{"formula": "Y2MgCu2", "sg": "C2/c", "xc": "r²SCAN", "nearest-neighbour Cu–Cu distance [Å]": 2.38, "nearest-neighbour Mg–Cu distance [Å]": 2.75, "nearest-neighbour Y–Cu distance [Å]": 2.93}
{"formula": "BaSrGe", "sg": "Pnma, #62", "xc": "r²SCAN", "nearest-neighbour Sr–Ge distance [Å]": 3.24, "nearest-neighbour Ba–Ge distance [Å]": 3.39}
{"formula": "WP5O15", "sg": "P2_1/m, #11", "xc": "r²SCAN+U+rVV10", "nearest-neighbour P–O distance [Å]": 1.44, "nearest-neighbour W–O distance [Å]": 1.86}
{"formula": "La2CuIrO6", "sg": "C2/m, #12", "xc": "r²SCAN", "nearest-neighbour Cu–O distance [Å]": 1.97, "nearest-neighbour Ir–O distance [Å]": 1.98, "nearest-neighbour La–O distance [Å]": 2.33}
{"formula": "TaNb2Ir", "sg": "P4_2/mmc, #131", "xc": "r²SCAN", "nearest-neighbour Nb–Nb distance [Å]": 2.56, "nearest-neighbour Ta–Ta distance [Å]": 2.59, "nearest-neighbour Nb–Ir distance [Å]": 2.87}
{"formula": "La2Mn2Zn15", "sg": "R-3m, #166", "xc": "r²SCAN", "nearest-neighbour Mn–Mn distance [Å]": 2.58, "nearest-neighbour Zn–Zn distance [Å]": 2.58, "nearest-neighbour La–Mn distance [Å]": 3.21}
{"formula": "Ba2Cu2FeO6", "sg": "R-3m", "xc": "r²SCAN+U", "nearest-neighbour Cu–O distance [Å]": 1.81, "nearest-neighbour Fe–O distance [Å]": 1.99, "nearest-neighbour Ba–O distance [Å]": 2.77}
{"formula": "Er2Mg2Ru", "sg": "I4/mmm, #139", "xc": "r²SCAN", "nearest-neighbour Er–Ru distance [Å]": 2.88, "nearest-neighbour Mg–Mg distance [Å]": 3.07}
{"formula": "Ti2MoB2", "sg": "P4/mbm, #127", "xc": "r²SCAN", "nearest-neighbour B–B distance [Å]": 1.79, "nearest-neighbour Ti–B distance [Å]": 2.39, "nearest-neighbour Mo–B distance [Å]": 2.46}
{"formula": "SrNb10SiO19", "sg": "P6_3, #173", "xc": "r²SCAN", "nearest-neighbour Si–O distance [Å]": 1.62, "nearest-neighbour Nb–O distance [Å]": 1.97, "nearest-neighbour Sr–O distance [Å]": 2.74}
{"formula": "La3Rh3Te4", "sg": "I-43d, #220", "xc": "r²SCAN", "nearest-neighbour Rh–Te distance [Å]": 2.76, "nearest-neighbour La–Rh distance [Å]": 3.05}
{"formula": "Sr8Y", "sg": "I4/mmm, #139", "xc": "r²SCAN", "nearest-neighbour Sr–Sr distance [Å]": 3.93, "nearest-neighbour Sr–Y distance [Å]": 4.00}
{"formula": "Sr2CaAs2", "sg": "P-3m1, #164", "xc": "r²SCAN+rVV10", "nearest-neighbour Sr–As distance [Å]": 3.05, "nearest-neighbour Ca–As distance [Å]": 3.28}
{"formula": "Sc3Ni8Ga4", "sg": "Fm-3m, #225", "xc": "r²SCAN", "nearest-neighbour Ni–Ga distance [Å]": 2.39, "nearest-neighbour Sc–Ni distance [Å]": 2.67, "nearest-neighbour Sc–Ga distance [Å]": 2.68}
{"formula": "Sc6FeGa2", "sg": "P-62m, #189", "xc": "r²SCAN", "nearest-neighbour Sc–Fe distance [Å]": 2.62, "nearest-neighbour Sc–Ga distance [Å]": 2.96}
{"formula": "Tl5PaSe5", "sg": "C2/m, #12", "xc": "r²SCAN+rVV10", "nearest-neighbour Pa–Se distance [Å]": 2.70, "nearest-neighbour Tl–Se distance [Å]": 3.06}